Computed values

formula & system & theory & remark & result \\
\hline
amorphous indium-gallium oxide (1:5 In:Ga) & O atom (bonded to 3 Ga; 3.70 Å from the defect) at interstitial H (charge -1; as H on metal; nearest metals Ga at 1.5 Å, In at 2.5 Å, Ga at 2.8 Å, Ga at 2.9 Å and Ga at 3.2 Å) & r2SCAN meta-GGA & such values missed their lab check; a learned potential made the glass; usually not the lowest form at this charge & oxygen-17 quadrupolar coupling C_Q 5.45 MHz; η$_Q$ 0.70 \\
amorphous gallium-zinc oxide (1:5 Ga:Zn) & O atom (bonded to 4 Zn at 1.93 to 2.04 Å), defect-free, quenched sample 7 & LAK on r2SCAN geometries & such values missed their lab check; a learned potential made the glass & oxygen-17 quadrupolar coupling C_Q 2.28 MHz \\